DFT results

α-Ga2O3 (R-3c), Sb on Ga's site, charge +2, no free-carrier scattering, 1e20 defects/cm³, averaged over directions by HSE06 (partly with r2SCAN force constants) + T-matrix and Boltzmann transport (remark: the same calculation in r2SCAN missed its lab check on dopants that give free carriers) -> lattice thermal conductivity κL at 300 K in the mass-only approximation for defect scattering 14.1 W m-1 K-1
gas-phase reaction SnCl3(NMe2) → SnHCl3 + MeN=CH2 by transition-state theory on PBE0-D3(BJ) (remark: not checked against measurements) -> common logarithm of the unimolecular rate coefficient in the high-pressure limit (s⁻¹), 200 °C -13.4, common logarithm of the unimolecular rate coefficient in the high-pressure limit (s⁻¹), 300 °C -8.7, common logarithm of the unimolecular rate coefficient in the high-pressure limit (s⁻¹), 400 °C -5.4
bare Mo(110), MoO2Br2 adsorbed on a full inhibitor layer of acetic acid (bound by AcOH → C2H3O* + O* + ½ H2; 3.9 per nm²), 1.54 nm² cell, gas at 10 Pa by transition-state theory on optB88-vdW//r2SCAN+rVV10 (remark: not checked against measurements; with estimated vibrations) -> base-10 logarithm of the equilibrium fractional coverage of the intact adsorbate at 400 °C, without reactions -0.8
(111) face of bare gold, ordered monolayer of the phosphonic acid C4H11O3P (R-PO(OH)2 → RPO3H* + ½ H2, R = butyl), 3.92 molecules per square nanometre, with 2 in the computational cell by r2SCAN+rVV10 on rev-vdW-DF2 geometries (remark: this kind of calculation missed its lab check; such changes were mostly too negative; without the herringbone reconstruction) -> Φ_coated − Φ_uncoated -0.92 eV
the aqueous cleavage of the Ti-N bond of Ti(OH)3-NHTi(OH)3 (a cluster model of the oxidised surface of a nitride of Ti) by NH2OH (by its O), 3 further explicit waters, etchant at 1 mol/L, a path on which the metal first binds the new group by ωB97M-V/C-PCM//B3LYP-D4 (remark: this method missed its lab check; in ωB97M-V/SMD it lies below a neighboring minimum, so is no barrier from that side; includes the metal's uptake of water; the metal may hold too few waters; forms with a further bridge, which can be much lower, were left out) -> Gibbs free energy of the first transition state (Ti-O bond formation) relative to the separated reactants at 25 °C -0.7 kJ/mol, G(TS2) − G(separated reactants) for H transfer at 25 °C -4.5 kJ/mol
bare ruthenium(0001), reaction BuSH → SBu* + H* (by S-H scission; BuSH = butanethiol), slab cell with a surface area of 1.01 nm² by r2SCAN+rVV10 -> dTS(S–H) of the bond cleaved in the reaction 1.40 Å, TS imaginary frequency (lower bound) 40 cm-1, ZPE contribution to the energy of the transition state measured from the separated reactants -0.03 eV
CN-covered N-terminated ε-TaN(10-11) surface, lateral cell area: 1.12 nm² by optB88-vdW//rev-vdW-DF2 (remark: not checked against measurements; at best metastable in rev-vdW-DF2; a forced packing, past saturation; lies above a mixture of thinner and denser layers in rev-vdW-DF2) -> adsorbate formation energy, averaged over all adsorbates at 11.6/nm², with respect to CH₄(g), NH₃(g) and H₂(g) 2.53 eV
I adsorbed on clean Al(110), coverage 4.4 nm⁻², A = 0.90 nm² per surface cell by r2SCAN+rVV10 (remark: this method missed its lab check on level shifts) -> E_vac − EF 4.46 eV, ΔWF vs. unmodified surface 0.28 eV
O-terminated TiN(111) (1 ML of O on the sites of the next N layer, with H on one third of the O atoms), Si atom (in C7H18NSi, which has no bond to the surface; bonded to N and 3 C) of reacted trimethyl(pyrrolidino)silane (turned into C7H18NSi (with H from the slab, with no bond to the surface)), adsorbed at an areal density of 1.08/nm² by r2SCAN on r2SCAN+rVV10 geometries (remark: an idealized termination; other products may be lower; the hole is probably overscreened in this small cell; a charge-transfer final state, so the main line may lie higher) -> Bader charge of Si with the core hole (hole charge included) 1.99 e, ΔN_Bader of the adsorbate (core-hole state minus ground state, overestimates charge transfer) 0.64
an O vacancy with added N near the interface of amorphous HfO2 on amorphous In2O3, 1.0 Å into the amorphous HfO2 from interface 1 by DFT-HSE06 (remark: one site in one model; this method missed its lab check) -> A_iso(14N) of the atom with the highest spin population, q = +3 19.1 MHz
amorphous oxide with a metal composition of In:Ga:Zn = 2:1:1, O atom (bonded to 2 In and 1 Ga; 2.30 Å from the defect) at an O vacancy (charge +2; the missing O was bonded to 2 In and 1 Ga; nearest metals In at 2.3 Å, Ga at 2.4 Å, In at 2.4 Å, In at 2.7 Å and Ga at 3.5 Å) by HSE06 on r2SCAN geometries (remark: such values missed their lab check; a learned potential made the glass; includes a lasting rearrangement of the glass) -> NQCC C_Q for ¹⁷O 5.14 MHz
the reaction Rh(acac)(cod)(g) + 11 NH3(g) → Rh(s) + 11 HCN(g) + 2 CO(g) + 41/2 H2(g), acac: acetylacetonate, cod: 1,5-cyclooctadiene by CCSD(T) with measured sublimation enthalpies -> ΔH(298 K) of reaction 20.74 eV
In₂O₃ (amorphous), O atom (bonded to 4 In; 3.57 Å from the defect) at an O vacancy holding two H (charge +2; as one H on metal and a hydroxyl; the missing O was bonded to 4 In; nearest metals In at 2.0 Å, In at 2.3 Å, In at 2.4 Å, In at 3.0 Å and In at 3.7 Å) by DFT-r2SCAN (remark: such values missed their lab check; a learned potential made the glass) -> NQCC C_Q for ¹⁷O 2.62 MHz, quadrupolar asymmetry parameter ηQ 0.80
formation of MoO(OH)F₂I from MoO₂F₂ and HI via gas-phase addition by ωB97X-D3(BJ) -> hydrogen–iodine distance across the broken bond in the product 3.21 Å, BO_Mayer(H–I) of the broken bond in the product 0.00, r(Mo–I) for the bond formed in the product 2.65 Å, BO_Mayer(Mo–I) of the new bond in the product 1.11, r(H–O) for the bond formed in the product 0.97 Å, BO_Mayer(H–O) of the new bond in the product 0.94
reaction Hf(SiH₃)Cl₃(g) + e⁻ → Hf(SiH₃)Cl₂(g) + Cl⁻(g) by CCSD(T)//ωB97X-D3(BJ) (remark: not checked against measurements) -> thermodynamic energy threshold E_thr at 0 K 1.89 eV
wurtzite Al0.83Sc0.17N with Lu on 16.7% of the cation sites, stress-free, one quasi-random Al32Sc8Lu8N48 cell, single domain by r2SCAN+rVV10 (remark: this method missed its lab check) -> piezoelectric charge constant d33 18.6 pm/V, piezoelectric charge constant d31 -7.1 pm/V, piezoelectric charge constant d15 -3.0 pm/V, film piezoelectric modulus d33,f under substrate clamping, along c 10.22 pm/V
CH₃Cl adsorbate on Si-terminated RhSi(011) with the MnP structure (lattice axes b < a < c) by r2SCAN+rVV10//rev-vdW-DF2 (remark: the same calculation in rev-vdW-DF2 missed its lab check) -> surface binding energy of the adsorbate, Eb (negative if bound) -0.50 eV, E_f [CH₄(g)/HCl(g)/H₂(g) reference] 0.44 eV
Cl in place of one Si atom in the top plane of the Si/Ti-terminated C54-TiSi2(131) surface, unit cell with a < b < c, Cl leaves the site during geometry optimization by rev-vdW-DF2 (remark: this method missed its lab check on pure metals) -> Cl_Si defect formation energy with chemical potentials fixed by gas-phase HCl minus ½ H₂ for Cl and the elemental solid for Si -1.62 eV, segregation energy E_seg with respect to the same type of site at a depth of 4.6 Å (negative if this site is favoured) -3.17 eV
dimethylaluminium chloride adsorbed on adsorbate-free Cu₂O(111), coverage 0.81 × 10¹⁴ cm⁻², molecular state by HSE06-D3//r2SCAN+rVV10 (remark: not checked against measurements; the surface is metastable, as it has a lower form; at best metastable, as a reacted form is lower in r2SCAN+rVV10) -> ΔE_ads relative to ½ [Al(CH3)2Cl]2(g) -2.55 eV
CaPtSi (P2₁3, No. 198), geometry optimized at the r²SCAN level by LAK + Boltzmann transport with a constant mean free path (remark: the same calculation in r2SCAN missed its lab check) -> ordinary Hall coefficient for ωcτ ≪ 1 at 295 K (RH < 0 for electrons) 9.44 ×10⁻¹⁰ m³/C
SiCl₃N(CH₃)₂ on the Mo/Si-terminated (110) surface of tetragonal MoSi₂ by rev-vdW-DF2 -> ΔZPVE on adsorption -0.01 eV, q_Bader(ads) -0.85 e, adsorption-induced work function shift Δφ for a surface area of 1.25 nm² per adsorbate 0.24 eV, highest-frequency harmonic mode of the adsorbate 3013 cm-1
aluminum nitride, vacancy on the Al sublattice, charge -2, spin 1/2, about Cs symmetry, nucleus: Al with 4 N at 1.80 to 1.93 Å, 4.98 Å from the atom with the most spin, mean of 2 alike by DD-PBE0 on HSE06 geometries (remark: the isotropic part lacks core polarization) -> ²⁷Al isotropic hyperfine coupling constant -0.99 MHz, ²⁷Al dipolar hyperfine coupling b (A∥ = a_iso + 2b) 0.39 MHz
low-cristobalite SiO₂(101) with 4.9 single silanol groups per square nanometre, reaction O-Mo(NtBu)2(NMe2)* + H2O → O-Mo(NtBu)(NHtBu)(NMe2)(OH)* (addition across a double bond; following O-H* + Mo(NtBu)2(NMe2)2 → O-Mo(NtBu)2(NMe2)* + HNMe2; the grafted Mo is bonded to one O of the surface), lateral cell area of 1.63 nm² by rev-vdW-DF2//r2SCAN+rVV10 (remark: not checked against measurements) -> energy barrier measured from the adsorbed state 0.93 eV, ΔETS with reactants at infinite separation as reference 0.76 eV, energy barrier of the reverse step 0.70 eV, overall energy barrier (largest rise from any state to a later one) 0.93 eV
gaseous BiF5, name: bismuth pentafluoride by binary-encounter-Bethe (BEB) theory on Hartree-Fock orbitals with an ωB97M-V threshold (remark: not checked against measurements) -> σ_ion (total, electron impact, 500 eV) 4.71 Å², σ_ion (total, electron impact, 1000 eV) 3.02 Å²
reaction of [Ga(H₂O)₆]³⁺ with N₂H₄ in water to yield [Ga(N₂H₅)(OH)(H₂O)₄]³⁺ and H₂O, ligand, in any protonation state: hydrazine by ωB97M-V/SMD//B3LYP-D4 with 12 explicit outer waters plus a DLPNO-CCSD(T) correction found without them (remark: the same calculation in ωB97M-V/SMD missed its lab check; the method's mean absolute error on like measurements is 2.3 log units) -> log₁₀ K_bind (25 °C) 1.7
reaction TaH₂Cl₃(g) + e⁻ → TaH₂Cl₂⁺(g) + Cl⁻(g) + e⁻ by CCSD(T)//ωB97X-D3(BJ) (remark: not checked against measurements) -> thermodynamic energy threshold E_thr at 0 K 8.34 eV
rearranged form of bare β-Si3N4(0001), recoil ejection of N from the surface, kick 25° from the outward normal at a random open azimuth to the N atom, which has 2 N-Si bonds to the surface and is outermost, 1.50 nm² cell at 0 K by r2SCAN molecular dynamics (remark: not checked against measurements) -> estimated outward translational energy of the desorbed N atom after a recoil of 9.981 eV 0.05 eV, estimated outward translational energy of the desorbed N atom after a recoil of 10.53 eV 0.54 eV, estimated outward translational energy of the desorbed N atom after a recoil of 11.86 eV 1.79 eV
gas-phase reaction BMe2(vinyl) → BHMe2 + C2H2 by transition-state theory on ωB97M-V//PBE0-D3(BJ) (remark: not checked against measurements) -> common logarithm of the unimolecular rate coefficient in the high-pressure limit (s⁻¹), 200 °C -11.6, common logarithm of the unimolecular rate coefficient in the high-pressure limit (s⁻¹), 300 °C -7.2, common logarithm of the unimolecular rate coefficient in the high-pressure limit (s⁻¹), 400 °C -4.1
P63mc 4H-SiC with 6.25% P occupancy of the C sublattice (3.0×10²¹ cm⁻³), charge-neutral periodic doping, hexagonal site bonded to 4 silicon atoms, cell fixed to the undoped r2SCAN lattice, dopant site symmetry 3m, no spin-orbit interaction by DFT-r2SCAN (remark: not checked against measurements; another form is close in energy, and other methods may prefer it; its carriers are neither clearly free nor bound) -> shift of the valence band maximum on doping, referenced to the host atomic cores 0.325 eV, remaining spectral weight at the top of the valence band 63 %, percentage contribution of phosphorus to the valence band maximum (VBM) 27 %
NiAl (Pm-3m), H trapped at a vacancy of Al by DFT-r2SCAN (remark: not checked against measurements; the lone vacancy reconstructs, with one Ni atom moved from its own site to a site of Al) -> base-10 logarithm of the number of vacancies per host atom needed to bind half of the hydrogen atoms at 100 °C -9.6, base-10 logarithm of the number of vacancies per host atom needed to bind half of the hydrogen atoms at 400 °C -5.4, base-10 logarithm of the number of vacancies per host atom needed to bind half of the hydrogen atoms at 800 °C -3.4
two-atom system of uncharged Sn and Au in free space, energy: CM frame, scattering: classical, potential: repulsive part, state: lowest found by scalar-relativistic PBE0 (remark: not checked against measurements) -> diffusion cross section at 100 eV 5.76 Å², diffusion cross section at 300 eV 3.82 Å², diffusion cross section at 1000 eV 2.20 Å², diffusion cross section at 3000 eV 1.24 Å²
P-4m2 phase of Si₃Ge with boron substituted for 3.12% of its germanium atoms (3.8×10²⁰ dopants per cm³), long-range-ordered alloy, regularly spaced neutral dopants, constrained to the pristine r2SCAN cell, no SO coupling by LAK on r2SCAN geometries (remark: not checked against measurements) -> number of free holes per dopant atom 1